Simulation summary

| Formula | Symmetry | Functional | Result |
|---|---|---|---|
| Ca2Ag3SbO6 | C2/m | the study of doping limits (r2SCAN, against HSE06's band edges) | p-type pinning level E_pin − E_VBM -0.15 eV; n-type Fermi-level limit below EC 0.11 eV; lower of the two doping limits, each measured into the gap from its band edge -0.15 eV |
| CdZnSeS | Pca21 | the study of doping limits (r2SCAN+rVV10, against HSE06's band edges) | p-type pinning level E_pin − E_VBM -0.35 eV; n-type Fermi-level limit below EC -0.37 eV; larger of the n-type and p-type doping limits -0.35 eV |
| Sc2Si2Te3S3 | P1 | the study of doping limits (r2SCAN+rVV10, against HSE06's band edges) | p-type pinning level E_pin − E_VBM 0.27 eV; n-type Fermi-level limit below EC -0.32 eV |
| zinc blende AlP | F-43m | the study of doping limits (r2SCAN, against HSE06's band edges) | p-type pinning level E_pin − E_VBM -0.06 eV; n-type Fermi-level limit below EC -1.05 eV; larger of the n-type and p-type doping limits -0.06 eV |
| ordered Mg0.5Cd0.5S | P-4m2 | the study of doping limits (r2SCAN, against HSE06's band edges) | p-type pinning level E_pin − E_VBM 0.28 eV; n-type Fermi-level limit below EC -0.44 eV |
| MgCdPtO4 | Imma | the study of doping limits (r2SCAN, against HSE06's band edges) | p-type pinning level E_pin − E_VBM 0.69 eV; n-type Fermi-level limit below EC 0.64 eV; lower of the two doping limits, each measured into the gap from its band edge 0.64 eV |
| CaZn4O5 | Cmc21 | the study of doping limits (r2SCAN, against HSE06's band edges) | p-type pinning level E_pin − E_VBM 0.20 eV; n-type Fermi-level limit below EC -0.72 eV |
| Ti3Sn2O8 | R-3m | the study of doping limits (r2SCAN+rVV10, against HSE06's band edges) | p-type pinning level E_pin − E_VBM 1.31 eV; n-type Fermi-level limit below EC 0.19 eV; lower of the two doping limits, each measured into the gap from its band edge 0.19 eV |
| K2NaAs | Cmcm | the study of doping limits (r2SCAN, against HSE06's band edges) | p-type pinning level E_pin − E_VBM 0.04 eV; n-type Fermi-level limit below EC -0.73 eV |
| ordered W0.5Mo0.5Te2 | Pmma | the study of doping limits (r2SCAN+rVV10, against HSE06's band edges) | p-type pinning level E_pin − E_VBM -1.11 eV; n-type Fermi-level limit below EC -0.66 eV |
| Cu2GaAlO4 | P-3m1 | the study of doping limits (r2SCAN, against HSE06's band edges) | p-type pinning level E_pin − E_VBM -0.75 eV |
| ZnBeSe2 | Pmc21 | the study of doping limits (r2SCAN, against HSE06's band edges) | p-type pinning level E_pin − E_VBM -0.75 eV; n-type Fermi-level limit below EC 0.91 eV |
| La2Pt2O7 | Fd-3m | the study of doping limits (r2SCAN, against HSE06's band edges) | p-type pinning level E_pin − E_VBM -0.60 eV |
| CdInAsTe | Pmc21 | the study of doping limits (r2SCAN+rVV10, against HSE06's band edges) | p-type pinning level E_pin − E_VBM 0.18 eV; n-type Fermi-level limit below EC -0.72 eV |
| NaGeS2 | P-1 | the study of doping limits (r2SCAN, against HSE06's band edges) | p-type pinning level E_pin − E_VBM 0.86 eV |
| YCuZr2O6 | R-3m | the study of doping limits (r2SCAN, against HSE06's band edges) | p-type pinning level E_pin − E_VBM 1.19 eV; n-type Fermi-level limit below EC 2.85 eV |
| LiCuGaAlS4 | I-4 | the study of doping limits (r2SCAN, against HSE06's band edges) | p-type pinning level E_pin − E_VBM 0.19 eV; n-type Fermi-level limit below EC 1.32 eV |
| Cd2SiO4 | Pnma | the study of doping limits (r2SCAN, against HSE06's band edges) | p-type pinning level E_pin − E_VBM 0.84 eV; n-type Fermi-level limit below EC -0.59 eV |
| W3Te2Se4 | Cm | the study of doping limits (r2SCAN+rVV10, against HSE06's band edges) | p-type pinning level E_pin − E_VBM -1.32 eV; n-type Fermi-level limit below EC -0.92 eV |
| Zn2GeO4 | R-3 | the study of doping limits (r2SCAN, against HSE06's band edges) | p-type pinning level E_pin − E_VBM 1.37 eV |
| Ba3CuScZrO7 | P4/nmm | the study of doping limits (r2SCAN, against HSE06's band edges) | p-type pinning level E_pin − E_VBM 1.10 eV; n-type Fermi-level limit below EC 1.76 eV |
| Ag2CuSbS4 | I-42m | the study of doping limits (r2SCAN, against HSE06's band edges) | p-type pinning level E_pin − E_VBM -0.54 eV |
| K15Sc7Ir8O30 | C2/m | the study of doping limits (r2SCAN, against HSE06's band edges) | p-type pinning level E_pin − E_VBM -1.63 eV |
| CaLa2S4 | I-42d | the study of doping limits (r2SCAN, against HSE06's band edges) | p-type pinning level E_pin − E_VBM 1.51 eV; n-type Fermi-level limit below EC 0.05 eV |